HSE06 ΔSCF on r2SCAN+rVV10 geometries run on amorphous InGaZnO4 surface at a coverage of 6.9 OH per nm², N atom (in C4H12N2Sn; bonded to 2 C and Sn; one of 2 alike) of the adsorbed product of the step O-H* + O-Sn(NMe2)3* → (O)2Sn(NMe2)2* + HNMe2 (earlier: Sn(NMe2)4 binds at O-H and loses NMe2 as HNMe2), adsorbate coverage of 0.86 per nm² (remark: not checked against measurements; one small patch, and a learned potential made the glass; the surface is metastable, as it has a lower form; the product may have lower forms) finished: nitrogen 1s binding energy minus that of nitrogen bonded to 2 carbon atoms and one tin atom in gaseous Sn(NMe2)4 = -0.98 eV
PBEsol ΔSCF on r2SCAN+rVV10 geometries run on β-Si3N4(0001) (6.0 NH2/nm², 6.0 NH/nm²), C atom (in a molecule with no bond to the surface; bonded to 4 C) of intact adsorbed dicobalt hexacarbonyl tert-butylacetylene, adsorbate coverage of 0.67 per nm² (remark: its lab check passed, but had no case like this) finished: E_B(C 1s) (adsorbate-free surface E_vac = 0, calibrated to one experimental line) = 290.36 eV
PBE0-D3(BJ) on r2SCAN+rVV10 geometries run on amorphous phase of GeS2, one HF molecule, lowest-energy solute site in one amorphous cell, centred 3.19 Å from the nearest atom of the solute-free host, minimum solute–host separation r(H–S) = 2.21 Å (remark: not checked against measurements; a learned potential made the glass) finished: solution energy E_sol (gas-phase reference, negative = bound) = -0.42 eV
RPBE on r2SCAN+rVV10 geometries run on isolated Zr atom on substrate-free 1T-TiS2 single layer with a cross-layer S vacancy pair on nearest-neighbour top and bottom sites (remark: the same calculation in r2SCAN+rVV10 missed its lab check; the empty opening is metastable; at its deepest site the atom has taken the place of one Ti, which it pushed off; a lower state that displaces an atom of the sheet isn't counted) finished: binding strength at the deepest site, measured from the isolated atom (positive if bound) = 6.58 eV, energy of the lowest-energy site referenced to the adatom on the pristine sheet = -0.41 eV
DD-PBE0 on HSE06 geometries run on 4H-SiC, scandium–boron defect pair (Sc_Si–B_Si), 4H polytype, charge -1, spin 1/2, on the hexagonal site of Si and the quasi-cubic site of Si, about Cs symmetry, nucleus: Sc with 5 C at 2.09 to 2.81 Å, part of the defect, 2.15 Å from the atom with the most spin (remark: not checked against measurements) finished: ⁴⁵Sc quadrupolar coupling constant C_Q = 14.4 MHz
LAK on r2SCAN geometries run on amorphous Ga-Zn-O with Ga:Zn = 5:1, Ga atom (bonded to 4 O; 3.84 Å from the defect) at an O vacancy with one H 2.4 Å away (charge -1; as H on metal; the missing O was bonded to 2 Ga and 1 Zn; the metals nearest to the vacant site are Ga at 1.5 Å, Zn at 1.7 Å, Ga at 2.1 Å, Ga at 2.6 Å and Ga at 2.9 Å) (remark: such values missed their lab check; a learned potential made the glass; metals trap two of the electrons) finished: ⁷¹Ga quadrupolar coupling constant C_Q = -11.9 MHz
r²SCAN run on cubic Y2O3, oxygen self-interstitial (O_i), net magnetization 0 μB (q = +2), 1 μB (q = +1) (remark: one charge would lose its carrier to a band; from an extrapolated curve; such values missed their lab check) finished: energy released on relaxing charge state +2 from the equilibrium geometry of charge state +1 to its own = 1.51 eV
rev-vdW-DF2 run on OH-terminated α-cristobalite SiO2(101) with 4.9 single Si-OH groups per nm², band of the bend of OH bonded to Si (mixed with the Si-O stretch of O bonded to B and Si; Si-O stretch of OH bonded to Si; 2 modes per cell) at the reacting site after the step O-H* + BCl3 → O-BCl2* + HCl, 1.6 nm² per periodic cell (remark: such values missed their lab check in r2SCAN+rVV10; the product may have lower forms) finished: ω_harm (intensity-weighted mean) = 853 cm⁻¹
LAK on r2SCAN geometries run on amorphous phase of In-Ga-Zn-O with 1:1:4 cation stoichiometry, O atom (bonded to 4 Zn; 3.12 Å from the defect) at interstitial H (charge -1; as a hydroxyl; nearest metals Zn at 2.5 Å, Zn at 2.7 Å, Zn at 2.8 Å, Zn at 2.8 Å and Ga at 3.0 Å) (remark: such values missed their lab check; a learned potential made the glass; metals trap two of the electrons, and in HSE06 such forms are almost never as stable as charge +1) finished: C_Q(¹⁷O) = -2.18 MHz
LAK on r2SCAN geometries run on amorphous phase of In-Ga-Zn-O with 1:3:2 cation stoichiometry, O atom (bonded to 2 Ga and 2 Zn; 3.50 Å from the defect) at an O vacancy (charge 0; the missing O was bonded to 1 In, 1 Ga and 2 Zn; nearest metals In at 1.5 Å, Zn at 1.8 Å, Ga at 2.0 Å, Zn at 2.5 Å and Ga at 3.6 Å) (remark: such values missed their lab check; a learned potential made the glass) finished: C_Q(¹⁷O) = 1.74 MHz
r2SCAN+rVV10 run on clean Ag(100) surface after uptake of 0.8 F atoms/nm², 1.33 nm² slab cell (remark: this method missed its lab check on level shifts) finished: Φ = 4.47 eV, work function shift with respect to the unmodified surface = 0.19 eV
r2SCAN+rVV10 run on a single Ir adatom on monolayer MoS2 under 1.5% of biaxial tension finished: nearest-neighbor S distance at the saddle point of the minimum-barrier hop = 2.18 Å, adatom z coordinate at the saddle point of the easiest hop, with the clean surface's topmost atom at z = 0 = 1.04 Å, Bader charge at the saddle point of the lowest-barrier hop = 0.20 e, size of the adatom's Hirshfeld spin moment at the activated state of the easiest hop = 0.55 μB
HSE06 run on near-interface N_O in an a-Al2O3/a-InGa3Zn2O8 stack, interface 1, depth 5.2 Å into a-Al2O3, 4 aluminum neighbors (remark: one site in one model; not converged with the cell's size; this method missed its lab check; includes rebonding) finished: mass-weighted atomic displacement on charge capture or emission, ΔQ (+1/0) = 6.9 amu^½ Å
r²SCAN run on amorphous In-Ga-O with In:Ga = 1:1, Ga atom (bonded to 4 O; 3.72 Å from the defect) at interstitial H (charge -1; as H on metal; nearest metals In at 1.8 Å, In at 2.0 Å, Ga at 3.1 Å, Ga at 3.5 Å and Ga at 3.7 Å) (remark: such values missed their lab check; a learned potential made the glass; usually not the lowest form at this charge) finished: ⁷¹Ga quadrupolar coupling constant C_Q = -14.6 MHz, asymmetry parameter η of the electric field gradient tensor = 0.73
PBE0-D3(BJ)/SMD//B3LYP-D4 with no outer waters run on the aqueous conversion of [Ge(C2H5NO2)(OH)(H2O)]⁺ (trigonal pyramidal, singlet, ligand bound by 1 carboxyl O, protonated at amine N) to [Ge(C2H4NO2)(H2O)]⁺ (trigonal pyramidal, singlet, ligand bound by 1 amine N and 1 carboxyl O), balanced by liquid water; ligand, in any protonation state: glycinate (remark: not checked against measurements) finished: standard Gibbs free energy change at 25 °C = 4.6 kJ mol⁻¹
harmonic transition-state theory on rev-vdW-DF2 run on reaction Ni(CH2CHCH2)(Cp)* → Ni(cyclo[CCHCHCHCH])(CH2CHCH2)* + H* on Al-terminated Ni2Al3(10-11) (remark: this method missed its lab check on barriers; the path may rise further; only an estimate, as no saddle converged) finished: log10 k_f(200 °C) in s⁻¹ = 12.1, log10 k_f(300 °C) in s⁻¹ = 12.1, log10 k_f(400 °C) in s⁻¹ = 12.1, log10 of the reactive sticking probability at 300 °C = 0.0
r²SCAN run on one H captured at an O vacancy in the amorphous phase of In2O3 (cells of 150 atoms), charge: -1, H–In bonds: 1.85 Å and 2.23 Å, nearest O to H: 2.67 Å (remark: a learned potential made the glass; this method's wavenumbers just missed their lab check) finished: ω_max of H (harmonic) = 1347 cm⁻¹, QTAIM charge of H = -0.47 e
PBEsol ΔSCF on HSE06 geometries run on amorphous Al2O3 on amorphous InGaZnO4, In atom (bonded to 4 O at 2.11 to 2.21 Å; 2.6 Å from the defect's centre; 0.4 Å into the amorphous Al2O3 from the interface) at an O vacancy with added 2 F (charge 0; 2.3 Å into the amorphous Al2O3 from the interface) in a stack (remark: atoms' shifts narrowly missed their lab check; one small model of the interface; the band offset between the layers probably has the wrong sign) finished: In 3d binding energy shift relative to the average inside the defect-free amorphous InGaZnO4 = 0.60 eV, ΔE_init(In 3d) relative to the mean binding energy inside defect-free a-InGaZnO4 = 0.48 eV, final-state term in ΔE_B(In 3d), taking the interior mean of the defect-free amorphous InGaZnO4 as zero = 0.12 eV
one-shot HSE06 on r2SCAN+rVV10 orbitals and geometries run on isolated TiO2(101) slab of 6 cation layers cleaved from bulk anatase (I41/amd), 2×1 supercell, non-passivated, 2 Y_Ti and 1 V_O in each 39 Å² cell, dopants placed in the outermost cation layer (remark: not checked against measurements; one-shot gaps come out too wide in this compound; the k-mesh can miss a band edge) finished: surface electron affinity on the side of the slab closer to the dopants = 2.97 eV, electron affinity of the far surface = 4.24 eV, calculated E_g (counting any surface states) = 4.15 eV
harmonic transition-state theory on r2SCAN+rVV10//rev-vdW-DF2 run on the reaction Hf(NH2)Cp2Cl* → HfCp2(NH)Cl* + H* on Hf/N-terminated HfN(100) (remark: the same calculation in rev-vdW-DF2 missed its lab check on barriers) finished: log10 k_f(200 °C) in s⁻¹ = -2.4, log10 k_f(300 °C) in s⁻¹ = 0.3, log10 k_f(400 °C) in s⁻¹ = 2.2, log10 of the reverse rate constant in s⁻¹ at 300 °C, per site at unit coverages = -2.2
HSE06 run on La,Si-codoped polar orthorhombic (Pca2_1) HfO2 with La on 12.5% and Si on 6.25% of the cation sites and compensating vacancies on 3.12% of the O sites, 0 GPa, Hf26La4Si2O62 quasirandom supercell, single configuration, single domain, 1-axis on the long axis, 3-axis on the polarization vector as defined from cubic fluorite (remark: not checked against measurements) finished: piezoelectric modulus d33 = -1.7 pm/V, piezoelectric modulus d31 = -3.5 pm/V, piezoelectric modulus d32 = 0.7 pm/V, piezoelectric modulus d15 = 10.7 pm/V, piezoelectric modulus d24 = 30.4 pm/V, effective piezoelectric coefficient d33,f of a clamped film along c = -2.35 pm/V
r2SCAN+rVV10 run on polar Pca2₁ HfO2 containing Y on 6.25% of cation sites together with compensating O-site vacancies on 1.56% of O sites, biaxially strained (-2%) (001) film, single Hf30Y2O63 SQS, coherent polarization reversal, O-crossing path through Pbcm (cation planes traversed) (remark: this method missed its lab check; real films switch at far lower fields) finished: intrinsic coercive field from max. dE/dP along the path, forward switching = 21.2 MV/cm, ideal coercive field from the steepest point of the switching energy profile, backward = 21.3 MV/cm
a mean-field microkinetic model on rev-vdW-DF2 (worse than guessing on published processes) run on Ru growth on Ru(0001) by thermal ALD, half-cycle A: RuH2(PF3)4, half-cycle B: O2, doses: 10 Pa for 2 s then 100 Pa for 10 s, with 5 s purges (remark: this model missed its lab check; no growth of Ru, with solid RuO2 favoured; that may be false, as this functional puts deposition too far uphill) finished: net Ru atom uptake per ALD cycle at 300 °C = 0.00 atoms/nm², net Ru atom uptake per ALD cycle at 400 °C = 0.00 atoms/nm²
r2SCAN-D4/SMD//B3LYP-D4 run on the aqueous cleavage of the Si-N bond of Si(OH)3-NHSiH3 (a cluster model of silicon nitride) by HF, no further explicit waters, etchant at 1 mol/L, associative path (remark: this method missed its lab check) finished: ΔG of the reactant complex vs. separated reactants (25 °C) = 1.4 kJ mol⁻¹, ΔG at 25 °C from the separated reactants to the first transition state (Si–F bond formation with hydrogen transfer) = 44.7 kJ mol⁻¹, ΔG_IM relative to the sum of the isolated reactants (adduct intermediate, T = 25 °C) = -45.6 kJ mol⁻¹, free energy of the second transition state (Si–N bond breaking) relative to the isolated reactants at 25 °C = -35.4 kJ mol⁻¹, ΔG(separated reactants → product complex) at 25 °C = -68.5 kJ mol⁻¹
DD-r2SCAN run on AlN, aluminum on the nitrogen site (Al_N), total magnetic moment 1 μB for q = +3 and 0 μB for q = +2, metastable configuration at q = +2 (remark: one charge is never the lowest (negative U); a lower electronic state was found; such values missed their lab check) finished: energy released on relaxing charge state +3 from the equilibrium geometry of charge state +2 to its own = 0.87 eV, Huang–Rhys factor for lattice relaxation after the charge-state change +2 → +3, evaluated in charge state +3 = 18, effective phonon frequency ħΩ for charge state +3 in the +3/+2 configuration coordinate diagram = 42 meV, energy released on relaxing charge state +2 from the equilibrium geometry of charge state +3 to its own = 0.89 eV, Huang–Rhys factor for lattice relaxation after the charge-state change +3 → +2, evaluated in charge state +2 = 17, effective phonon frequency ħΩ for charge state +2 in the +3/+2 configuration coordinate diagram = 44 meV
r2SCAN with HSE06 band edges run on Zn2SnO4 [P4122], interstitial Ag, in the growth that favours it most, with chemical potentials relative to the elements of 0 eV for Ag (remark: a lower state may be missing; not checked against measurements) finished: E_form at the VBM (q = +2) = -0.31 eV, E_form at the VBM (q = +1) = 0.82 eV, energy of defect formation with the Fermi level at the gap centre = 2.46 eV
rev-vdW-DF2 run on AlClF2 on the mixed aluminum/ruthenium-terminated RuAl (110) surface (remark: some starts fell apart, so it may be short-lived) finished: shortest interfacial Al–Ru bond, adsorbate Al to surface Ru = 2.53 Å, minimum Al(ads)-Al(surf) bond distance = 2.77 Å, shortest interfacial Cl–Ru bond, adsorbate Cl to surface Ru = 2.52 Å, shortest interfacial F–Al bond, adsorbate F to surface Al = 1.95 Å, internal Al-Cl bond length of the adsorbate = 2.25 Å, longest Al-F bond length in the adsorbate = 1.81 Å
ωB97M-V/SMD//B3LYP-D4 run on H2C2O4-mediated scission of the W–O bond of the WO3 cluster model WO2(OH)-OWO2OH in water, 3 additional explicit water molecules, 1 M etchant, pathway in which the metal first binds the incoming group (remark: this method missed its lab check; includes the metal's uptake of water; the metal may hold too few waters; forms with a further bridge, which can be much lower, were left out) finished: electronic energy of the entrance-channel complex relative to the separated-reactant asymptote = -110.6 kJ mol⁻¹, relative electronic energy of TS1 (W–O bond forming, separated reactants = 0) = -94.7 kJ mol⁻¹, ΔE_elec of Int1 (incoming non-aqua ligand coordinated to the metal, bond not yet cleaved) relative to infinitely separated reactants = -114.7 kJ mol⁻¹, E_el(INT2) − E_el(separated reactants) with the bond intact and a new non-H2O ligand on the metal = -148.3 kJ mol⁻¹, electronic energy of TS3 (W-O bond cleavage) relative to the separated reactants = -108.7 kJ mol⁻¹, E_elec(PC) rel. to isolated reactants = -123.7 kJ mol⁻¹
PBEsol run on Mn5 on θ-TaN(0001) terminated by a full NH layer in place of the next N, lowest-energy geometry found, no chemical reaction with the support (remark: the same calculation in r2SCAN+rVV10 missed its lab check; rests on an intact structure that is metastable against reacting with the surface; an idealized termination) finished: island binding energy per atom with respect to well-separated adatoms (> 0 if bound) = -0.16 eV, binding energy of one atom to the rest of the adsorbed cluster, relative to an isolated adatom (positive if bound) = -0.52 eV, binding energy per atom relative to free atoms (positive = bound) = 2.83 eV, fragmentation energy, N → 3 + 2 atoms, both fragments adsorbed = -1.06 eV
optB88-vdW//rev-vdW-DF2 run on reaction Ir(C2H4)2(acac)* → Ir(CH3C(O)CHC(CH2)O)(C2H4)2* + H* on Ir(100), acac: acetylacetonate (remark: the same calculation in rev-vdW-DF2 missed its lab check; it probably has a faster way to split) finished: forward barrier E_a,fwd, referenced to the adsorbed reactant = 0.69 eV, transition-state energy referenced to the vapor-phase reactant = -2.77 eV
transition-state theory with Eckart tunneling on CCSD(T)//ωB97X-D3(BJ) run on homogeneous gas reaction in which ZrF4 and SiH2Cl2 swap ligands to yield ZrHF3 and SiHCl2F (remark: not checked against measurements; its basis overbinds saddles with such heavy atoms, so the barrier is probably too low) finished: log10(k_∞/cm³ molecule⁻¹ s⁻¹) at 100 °C = -24.5, log10(k_∞/cm³ molecule⁻¹ s⁻¹) at 200 °C = -22.4, log10(k_∞/cm³ molecule⁻¹ s⁻¹) at 300 °C = -21.1, log10(k_∞/cm³ molecule⁻¹ s⁻¹) at 400 °C = -20.1
ωB97M(2) with measured sublimation enthalpies run on reaction Ni(CH2CHCH2)Cp(g) → Ni(s) + CpH(g) + 1/3 CH3CHCH2(g) + C2H2(g) (remark: the same calculation in ωB97M-V missed its lab check) finished: enthalpy of reaction at 298 K = 2.75 eV